MACE-MPA-0+D3(BJ) (machine-learned potential) predicts that ScLiSe2 (P-3m1) has a C44 of 33.55 GPa, a Poisson's ratio ν_H in the Hill approximation of 0.205, a longitudinal acoustic velocity (polycrystalline average) of 4.846 km/s, a transverse acoustic velocity v_T in polycrystalline form of 2.952 km/s and an elastic-constant Debye temperature T_D of 359.4 K.

GFN1-xTB (tight binding) predicts that In2Ga2AlP5 (R3m) has a C44 of 28.77 GPa, a Poisson's ratio ν_H in the Hill approximation of 0.299, an estimated Vickers hardness (empirical correlation) of 4.938 GPa, a longitudinal acoustic velocity (polycrystalline average) of 5.412 km/s, a transverse acoustic velocity v_T in polycrystalline form of 2.899 km/s and an elastic-constant Debye temperature T_D of 336.5 K.

SevenNet-0 (machine-learned potential) gives BaMnP (P4/nmm) a C44 of 3.13 GPa and a Poisson's ratio ν_H in the Hill approximation of 0.292.

SevenNet-0 (machine-learned potential) predicts that Hf3C2P (P-3m1) has a C44 of 136.1 GPa, a Poisson's ratio ν_H in the Hill approximation of 0.245, a longitudinal acoustic velocity (polycrystalline average) of 5.320 km/s, a transverse acoustic velocity v_T in polycrystalline form of 3.090 km/s and an elastic-constant Debye temperature T_D of 421.0 K.

PET-OMat-S (machine-learned potential) gives Ta4Pt (R-3m) a C44 of 58.12 GPa, a Poisson's ratio ν_H in the Hill approximation of 0.373, a longitudinal acoustic velocity (polycrystalline average) of 4.070 km/s, a transverse acoustic velocity v_T in polycrystalline form of 1.830 km/s and an elastic-constant Debye temperature T_D of 236.3 K.

MACE-MPA-0 (machine-learned potential) gives CdMn2TiO6 (R3) a C44 of 37.38 GPa, a Poisson's ratio ν_H in the Hill approximation of 0.347, a longitudinal acoustic velocity (polycrystalline average) of 6.488 km/s, a transverse acoustic velocity v_T in polycrystalline form of 3.141 km/s and an elastic-constant Debye temperature T_D of 466.7 K.

MACE-MPA-0 (machine-learned potential) predicts that Sr2AgO4 (I4/mmm) has a C44 of 42.71 GPa, a Poisson's ratio ν_H in the Hill approximation of 0.301, a longitudinal acoustic velocity (polycrystalline average) of 5.341 km/s, a transverse acoustic velocity v_T in polycrystalline form of 2.850 km/s and an elastic-constant Debye temperature T_D of 383.2 K.

SevenNet-0 (machine-learned potential) predicts that ScCuAg2 (P4mm) has a C44 of 21.00 GPa and a Poisson's ratio ν_H in the Hill approximation of 0.407.

DFT (LDA) predicts that Pd (Fm-3m) has a C44 of 91.05 GPa, a Poisson's ratio ν_H in the Hill approximation of 0.376, a longitudinal acoustic velocity (polycrystalline average) of 5.001 km/s, a transverse acoustic velocity v_T in polycrystalline form of 2.233 km/s and an elastic-constant Debye temperature T_D of 309.5 K. Measurements on Pd (Fm-3m) find a C44 of 71.7 GPa (single crystal, 300 K, adiabatic), a Poisson's ratio of 0.393 (polycrystal, static optical interferometry), a longitudinal speed of sound of 4.68 km/s, a transverse speed of sound of 1900 m/s (fcc) and a Debye temperature of 274 K (bulk value).

DFT-PBEsol gives Pb2CoZnO2Se2 (P3m1) (remark: not the ground state) a C44 of 23.90 GPa, a largest atomic spin magnetic moment of 2.020 μB, a Poisson's ratio ν_H in the Hill approximation of 0.350, a longitudinal acoustic velocity (polycrystalline average) of 3.504 km/s, a transverse acoustic velocity v_T in polycrystalline form of 1.683 km/s and an elastic-constant Debye temperature T_D of 208.4 K.

PET-MAD-S 1.6 (machine-learned potential) gives Mg4ZnO5 (I4/m) a C44 of 143.1 GPa, a Poisson's ratio ν_H in the Hill approximation of 0.201, a longitudinal acoustic velocity (polycrystalline average) of 8.679 km/s, a transverse acoustic velocity v_T in polycrystalline form of 5.311 km/s and an elastic-constant Debye temperature T_D of 828.6 K.

MACE-MPA-0 (machine-learned potential) gives SrPdAuSi2 (I-4m2) a C44 of 48.88 GPa, a Poisson's ratio ν_H in the Hill approximation of 0.305, a longitudinal acoustic velocity (polycrystalline average) of 4.260 km/s, a transverse acoustic velocity v_T in polycrystalline form of 2.257 km/s and an elastic-constant Debye temperature T_D of 279.1 K.

PET-OMAD-S (machine-learned potential) predicts that MgZn4S5 (I-4) has a C44 of 40.79 GPa, a Poisson's ratio ν_H in the Hill approximation of 0.321, a longitudinal acoustic velocity (polycrystalline average) of 5.427 km/s, a transverse acoustic velocity v_T in polycrystalline form of 2.787 km/s and an elastic-constant Debye temperature T_D of 343.2 K.

SevenNet-l3i5 (machine-learned potential) predicts that NaLiSeO4 (I-4) has a C44 of 13.29 GPa, a Poisson's ratio ν_H in the Hill approximation of 0.339, a longitudinal acoustic velocity (polycrystalline average) of 4.195 km/s, a transverse acoustic velocity v_T in polycrystalline form of 2.069 km/s and an elastic-constant Debye temperature T_D of 276.1 K.

PET-OMAD-S (machine-learned potential) predicts that In3Al2As5 (I-4m2) has a C44 of 37.75 GPa, a Poisson's ratio ν_H in the Hill approximation of 0.290, an estimated Vickers hardness (empirical correlation) of 4.309 GPa, a longitudinal acoustic velocity (polycrystalline average) of 4.420 km/s, a transverse acoustic velocity v_T in polycrystalline form of 2.403 km/s and an elastic-constant Debye temperature T_D of 269.5 K.

SevenNet-l3i5 (machine-learned potential) gives CoAg3Zn4 (P4/mmm) a C44 of 15.66 GPa, a Poisson's ratio ν_H in the Hill approximation of 0.427, a longitudinal acoustic velocity (polycrystalline average) of 3.772 km/s, a transverse acoustic velocity v_T in polycrystalline form of 1.350 km/s and an elastic-constant Debye temperature T_D of 183.8 K.

SevenNet-l3i5 (machine-learned potential) predicts that BaPdAlSi2 (I4mm) has a C44 of 32.57 GPa, a Poisson's ratio ν_H in the Hill approximation of 0.342, a longitudinal acoustic velocity (polycrystalline average) of 4.754 km/s, a transverse acoustic velocity v_T in polycrystalline form of 2.328 km/s and an elastic-constant Debye temperature T_D of 282.9 K.

PET-MAD-S 1.6 (machine-learned potential) gives FrRbAg2Te2 (P-3m1) a C44 of 9.68 GPa, a Poisson's ratio ν_H in the Hill approximation of 0.279, a longitudinal acoustic velocity (polycrystalline average) of 2.607 km/s, a transverse acoustic velocity v_T in polycrystalline form of 1.443 km/s and an elastic-constant Debye temperature T_D of 143.6 K.

PET-OMat-S (machine-learned potential) predicts that K2CaCdP2 (P-4m2) has a C44 of 11.74 GPa, a Poisson's ratio ν_H in the Hill approximation of 0.251, a longitudinal acoustic velocity (polycrystalline average) of 4.140 km/s, a transverse acoustic velocity v_T in polycrystalline form of 2.388 km/s and an elastic-constant Debye temperature T_D of 258.8 K.

EAM (force field) predicts that TaCu2 (P6/mmm) has a C44 of 35.50 GPa, a Poisson's ratio ν_H in the Hill approximation of 0.331, a longitudinal acoustic velocity (polycrystalline average) of 4.088 km/s, a transverse acoustic velocity v_T in polycrystalline form of 2.057 km/s and an elastic-constant Debye temperature T_D of 286.9 K.

PET-MAD-S 1.6 (machine-learned potential) predicts that In2GeTe (I-42d) has a C44 of 27.33 GPa, a Poisson's ratio ν_H in the Hill approximation of 0.306, a longitudinal acoustic velocity (polycrystalline average) of 3.594 km/s, a transverse acoustic velocity v_T in polycrystalline form of 1.899 km/s and an elastic-constant Debye temperature T_D of 198.2 K.

PET-OMat-S (machine-learned potential) gives Y3PTe2 (P-3m1) a C44 of 50.74 GPa, a Poisson's ratio ν_H in the Hill approximation of 0.276, a longitudinal acoustic velocity (polycrystalline average) of 4.402 km/s, a transverse acoustic velocity v_T in polycrystalline form of 2.448 km/s and an elastic-constant Debye temperature T_D of 270.5 K.

PET-OMAD-S (machine-learned potential) predicts that CsBeP (P63/mmc) has a C44 of 24.40 GPa, a Poisson's ratio ν_H in the Hill approximation of 0.153, a longitudinal acoustic velocity (polycrystalline average) of 4.626 km/s, a transverse acoustic velocity v_T in polycrystalline form of 2.961 km/s and an elastic-constant Debye temperature T_D of 339.0 K.

DFT-HSE06 predicts that ScPtCuIn (F-43m) has a C44 of 72.92 GPa and a Poisson's ratio ν_H in the Hill approximation of 0.347.